First-principles data

Compound  Space group  Case  Method  Result
Pt3NiAl2  C2/m  Ag substituting for Pt (next to 6 Al, 2 Ni and 4 Pt), 1 in 18  MACE-MPA-0 (machine-learned potential)  substitution energy 1.44 eV
Zn2Ga2Al3  P-1  -  PBEsol  density of states within about 0.4 eV of the Fermi level 0.370 states/eV per atom
ScGa2AlN4  Ama2  -  r2SCAN  volume 11.9 Å³ per atom
La3Co2Ni4  C2/m  (010) surface, 5.9 Å film  HSE06  net moment 0.49 μB per atom